First-principles data

cubic Y2O3 (Ia-3), interstitial Si, in the growth that favours it most, with chemical potentials relative to the elements of 0 eV for Si by r2SCAN with HSE06 band edges (remark: a lower state may be missing; not checked against measurements) → ΔEf(q = +2) with the Fermi energy at the VBM -3.90 eV, ΔEf(q = +1) with the Fermi energy at the VBM 0.57 eV, ΔEf(q = 0) with the Fermi energy at the VBM 4.52 eV, ΔEf(q = -1) with the Fermi energy at the VBM 9.32 eV, ΔEf(q = -2) with the Fermi energy at the VBM 14.15 eV
diamond cubic Si (Fd-3m), Ru on Si's site, in the growth that favours it most, with chemical potentials relative to the elements of -1.7 eV for Ru and 0 eV for Si by r2SCAN with HSE06 band edges (remark: not checked against measurements) → ΔEf(q = 0) with the Fermi energy at the VBM 2.64 eV, ΔEf(q = -1) with the Fermi energy at the VBM 3.87 eV, ΔEf(q = -2) with the Fermi energy at the VBM 5.34 eV, defect formation energy at mid-gap 2.64 eV
2H-WSe2 (P63/mmc), interstitial O, in the growth that favours it most, with chemical potentials relative to the elements of -2.5 eV for O by r2SCAN+rVV10 with HSE06 band edges (remark: a lower state may be missing; the defect may not keep this charge in a larger cell; not checked against measurements) → ΔEf(q = -2) with the Fermi energy at the VBM 5.70 eV
bixbyite In2O3 (Ia-3), interstitial Na, in the growth that favours it most, with chemical potentials relative to the elements of -1.35 eV for Na by r2SCAN with HSE06 band edges (remark: a lower state may be missing; not checked against measurements) → ΔEf(q = +1) with the Fermi energy at the VBM -0.95 eV, defect formation energy at mid-gap 0.35 eV
zinc-blende GeSi (F-43m), F on Ge's site, in the growth that favours it most, with chemical potentials relative to the elements of -4.24 eV for F and 0 eV for Ge by r2SCAN with HSE06 band edges (remark: not checked against measurements) → ΔEf(q = +1) with the Fermi energy at the VBM 3.83 eV, ΔEf(q = 0) with the Fermi energy at the VBM 4.01 eV, ΔEf(q = -1) with the Fermi energy at the VBM 4.60 eV, ΔEf(q = -2) with the Fermi energy at the VBM 5.74 eV, ΔEf(q = -3) with the Fermi energy at the VBM 7.20 eV, defect formation energy at mid-gap 4.01 eV
trigonal NbLiO3, Si_i center, μi = μi(pure element) for every species by HSE06 (remark: a lower state may be missing; not checked against measurements) → ΔEf(q = +2) with the Fermi energy at the VBM -6.95 eV
B3 AlAs, Li_i center, under the most favourable growth conditions for the dopant, Δμ_Li = -0.69 eV relative to the elemental phase by r2SCAN with HSE06 band edges + a hydrogenic model with r2SCAN's band mass (remark: a lower state may be missing; not checked against measurements) → ΔEf(q = 0) with the Fermi energy at the VBM 1.19 eV
HfZrO4 (P21), Cu on Zr's site, an ordered alloy, with the pure elements as reservoirs by HSE06 (remark: a hybrid suits this metal reservoir poorly; not checked against measurements) → ΔEf(q = -3) with the Fermi energy at the VBM 18.76 eV
hexagonal La2O3, B_i center, under the most favourable growth conditions for the dopant, Δμ_B = -0.4 eV relative to the elemental phase by r2SCAN with HSE06 band edges (remark: a lower state may be missing; not checked against measurements) → ΔEf(q = +3) with the Fermi energy at the VBM -8.10 eV, ΔEf(q = +1) with the Fermi energy at the VBM 0.07 eV, ΔEf(q = 0) with the Fermi energy at the VBM 3.99 eV, ΔEf(q = -1) with the Fermi energy at the VBM 7.91 eV, ΔEf(q = -2) with the Fermi energy at the VBM 12.39 eV, ΔEf(q = -3) with the Fermi energy at the VBM 16.54 eV
4H-SiC, Li_i center, under the most favourable growth conditions for the dopant, Δμ_Li = -0.17 eV relative to the elemental phase by r2SCAN with HSE06 band edges + a hydrogenic model with r2SCAN's band mass (remark: a lower state may be missing; not checked against measurements) → ΔEf(q = 0) with the Fermi energy at the VBM 2.90 eV
GaInZnO4 (#160), Ta_Ga center, at the chemical-potential limit giving the lowest formation energy, Δμ(Ta) = -3.48 eV, Δμ(Ga) = -0.8 eV (elemental references) by r2SCAN with HSE06 band edges (remark: not checked against measurements) → ΔEf(q = +2) with the Fermi energy at the VBM -4.21 eV, defect formation energy at mid-gap -1.18 eV
CaF2 (#225), As_Ca center, at the chemical-potential limit giving the lowest formation energy, Δμ(As) = 0 eV, Δμ(Ca) = -6.66 eV (elemental references) by r2SCAN with HSE06 band edges (remark: an unsure finite-size correction; not checked against measurements) → ΔEf(q = +3) with the Fermi energy at the VBM -7.01 eV, ΔEf(q = -3) with the Fermi energy at the VBM 23.82 eV, ΔEf(q = -4) with the Fermi energy at the VBM 31.77 eV
hexagonal CdS, P_S center, at the chemical-potential limit giving the lowest formation energy, Δμ(P) = -0.24 eV, Δμ(S) = -1.53 eV (elemental references) by r2SCAN+rVV10 with HSE06 band edges (remark: an unsure finite-size correction; not checked against measurements) → ΔEf(q = +4) with the Fermi energy at the VBM 0.67 eV
2H-WS2 (#194), Sn_W center, μi = μi(pure element) for every species by HSE06 (remark: a lower state may be missing; a hybrid suits this metal reservoir poorly; not checked against measurements) → ΔEf(q = 0) with the Fermi energy at the VBM 5.61 eV
sinoite (Si2ON2), B_Si center, at the chemical-potential limit giving the lowest formation energy, Δμ(B) = -1.72 eV, Δμ(Si) = -1.69 eV (elemental references) by r2SCAN with HSE06 band edges + a polaron self-interaction correction (remark: not checked against measurements) → ΔEf(q = 0) with the Fermi energy at the VBM 3.20 eV
o-HfO2 (#29), Er_Hf center, at the chemical-potential limit giving the lowest formation energy, Δμ(Er) = -8.14 eV, Δμ(Hf) = -9.15 eV (elemental references) by r2SCAN with HSE06 band edges (remark: the guest's 4f shell is frozen; not checked against measurements) → ΔEf(q = +1) with the Fermi energy at the VBM 1.40 eV, ΔEf(q = -1) with the Fermi energy at the VBM 2.63 eV, defect formation energy at mid-gap -0.41 eV
wurtzite BeO (P63mc), P on O's site, with the pure elements as reservoirs by HSE06 (remark: an unsure finite-size correction; not checked against measurements) → ΔEf(q = +5) with the Fermi energy at the VBM -2.12 eV
monoclinic As2Se3, B_As center, 4e site, 3 × Se at avg. 2.42 Å, most favorable growth limit for this defect, Δμ(B) = -0.44 eV, Δμ(As) = -0.29 eV vs. the elements by r2SCAN+rVV10 with HSE06 band edges (remark: a lower state may be missing; not checked against measurements) → ΔEf(q = -1) with the Fermi energy at the VBM 3.44 eV, ΔEf(q = -2) with the Fermi energy at the VBM 4.82 eV
rutile TiO2 (P42/mnm), interstitial Ru, with the pure elements as reservoirs by HSE06 (remark: a lower state may be missing; an unsure finite-size correction; a hybrid suits this metal reservoir poorly; not checked against measurements) → ΔEf(q = +6) with the Fermi energy at the VBM -9.08 eV
ferroelectric TaLiO3 (#161), Al_i center, under the most favourable growth conditions for the dopant, Δμ_Al = -1.71 eV relative to the elemental phase by r2SCAN with HSE06 band edges (remark: a lower state may be missing; not checked against measurements) → ΔEf(q = +2) with the Fermi energy at the VBM -6.38 eV
alpha-Ga2O3 (R-3c), B on O's site, in the growth that favours it most, with chemical potentials relative to the elements of -1.53 eV for B and -3.34 eV for O by r2SCAN with HSE06 band edges (remark: an unsure finite-size correction; not checked against measurements) → ΔEf(q = +5) with the Fermi energy at the VBM -10.25 eV, ΔEf(q = +4) with the Fermi energy at the VBM -8.37 eV
alpha-quartz GeO2 (#152), B_O center, at the chemical-potential limit giving the lowest formation energy, Δμ(B) = -2.39 eV, Δμ(O) = -2.64 eV (elemental references) by r2SCAN with HSE06 band edges (remark: an unsure finite-size correction; not checked against measurements) → ΔEf(q = +3) with the Fermi energy at the VBM -5.05 eV
3R-MoS2, Na_Mo center, at the chemical-potential limit giving the lowest formation energy, Δμ(Na) = -1.89 eV, Δμ(Mo) = -2.72 eV (elemental references) by r2SCAN+rVV10 with HSE06 band edges (remark: the defect may not keep this charge in a larger cell; an unsure finite-size correction; not checked against measurements) → ΔEf(q = -4) with the Fermi energy at the VBM 9.03 eV
t-ZrO2, Fe_i center, under the most favourable growth conditions for the dopant, Δμ_Fe = 0 eV relative to the elemental phase by r2SCAN with HSE06 band edges (remark: a lower state may be missing; an unsure finite-size correction; not checked against measurements) → ΔEf(q = +6) with the Fermi energy at the VBM -11.55 eV